First-principles data

At the DFT-PBEsol level, the point defect Sb(Al) in zinc-blende aluminum phosphide (F-43m, cubic) (charge-neutral) (remark: from a small supercell, whose images affect the defect strongly; the force constants are rough) shows a radial force constant k_r between Sb and each of its 4 nearest P neighbours of 4.8 eV/Å².